Computed values

* polar dissociation of an isolated RhF2Cl molecule to RhFCl⁺ and F⁻ by electron impact: PBE0-D3(BJ)//ωB97X-D3(BJ) (remark: not checked against measurements; a ground state's spin is unsure) thermochemical reaction threshold ΔE(0 K) 10.09 eV
* single Na adatom on a free-standing pristine 1T-HfSe2 monolayer: rev-vdW-DF2 on r2SCAN+rVV10 geometries (remark: the same calculation in r2SCAN+rVV10 missed its lab check) adsorption energy at the most stable site, relative to the isolated atom (positive = bound) 2.11 eV